Compound	Symmetry	Method	Color coordinate L*	Colour parameter a*	Colour coordinate b*	Colour coordinate C* (CIELAB)
monoclinic Hg2SiF5	Cm	r2SCAN+rVV10	67	0.00	1	1
rhombohedral Au4MgSc2Sr	R-3m	DFT-r2SCAN	81	1	11	11
monoclinic Ga4Ru2Sc3	C2/m	DFT-r2SCAN	77	2	2	3
tetragonal CoLaSi3	I4mm	DFT-r2SCAN	79	1	2	3